DFT results

Formula; Space group; System; measured; Method; Remark; CBM effective mass [mₑ]
HfLuNO₂; Pmma; -; -; r²SCAN; -; 0.45
Hf₂TeSeS₂; -; sheet, +0.5% equibiaxial in-plane strain; -; LDA; -; 0.39
Si₂C₃; I4̄m2; +1.2% axial strain in the [001] direction; -; LDA; -; 0.37
InScY₂N₄; P2/m; under biaxial strain of -2.4% in the (001) plane; -; LDA; -; 0.23
h-BN; P63/mmc; -; -; LDA; -; 0.50
Cs2SnGeI6; P4/m; -; -; GGA-PBE; -; 0.13
W3MoSe5Te3; Pm; +3.6% shear strain between [010] and [001]; -; PBE+D3(BJ); doubtful; 0.53
Sn₃Ge₂SiN₈; Pm; -; -; GGA-PBE; -; 0.19
BiCuSeO; P4/nmm; -; -; LDA; doubtful: the gap is so narrow that the bands may be inverted; 0.13
In4AlP5; R3m; +2.4% biaxial strain in the (10-10) plane; -; GGA-PBE; -; 0.05
SnWO5; Pmc21; -1% uniaxial strain along [001]; -; GGA-PBEsol; -; 1.29
AlInO₃; R3c; at the lattice parameters of BiAlO₃; -; AM05; -; 0.24
PbS₂O₅; P2₁/c; biaxially strained by +3% in the (001) plane, cell otherwise fixed; -; GGA-PBE; doubtful; 1.61
Zn₇MgO₈; Amm2; -; -; GGA-PBEsol; -; 0.16
AgSbTi2O6; R3; -; -; r²SCAN; -; 1.40
MoWS₂Se₂; P6̄m2; -; -; PBE+D3(BJ); -; 0.50
sinoite (disilicon dinitride oxide); -; under biaxial strain of +0.5% in the (001) plane; -; GGA-PBE; -; 0.45
Ba2ZrTiO6; P4/mmm; +3% biaxial strain in the (100) plane, other dimensions held; -; GGA-PBE; -; 0.67
alpha-silicon nitride; P31c; under biaxial strain of +0.5% in the (0001) plane; Si3N4 (amorphous): electron mass 0.5 m_e (film, approximate value); GGA-PBEsol; -; 0.69
vacancy-ordered double perovskite cesium hexachlorostannate; Fm3̄m; under biaxial strain of -1.2% in the (001) plane; -; r²SCAN; -; 0.60
GeSi₂; P3m1; +2% strain along [0001], no Poisson relaxation; -; GGA-PBEsol; -; 0.27
PtHfS₄; P2/m; under biaxial strain of -2.4% in the (100) plane; -; GGA-PBE; -; 0.43
SnSrNa₂S₄; I4̄2m; -; -; r²SCAN; -; 0.35
Ti₂PbBaO₆; I4mm; -; -; LDA; doubtful; 0.67
3R-copper aluminum oxide; -; biaxially strained by +1.6% in the (0001) plane, cell otherwise fixed; -; WC; -; 0.63
Li2TaAsO6; R3; -; -; GGA-PBEsol; -; 0.72
SbSc₃O₆; R3; -; -; GGA-PBEsol; -; 1.31
Ba2LaNbO6; C2/m; +2% biaxial strain in the (001) plane, other dimensions held; -; RPBE; -; 0.79
In₂AsAlN₄; I4̄; -; -; GGA-PBEsol; doubtful: the gap is so narrow that the bands may be inverted; 0.55
ScAuO₂; P6₃/mmc; under biaxial strain of -1.5% in the (0001) plane; -; GLLB-SC; -; 0.64
In₂SeS; Pmn2₁; -; -; LDA; -; 0.30
rh-indium oxide; -; -; In2O3 (Ia-3): electron mass 0.3 m_e (density-of-states); r²SCAN; -; 0.19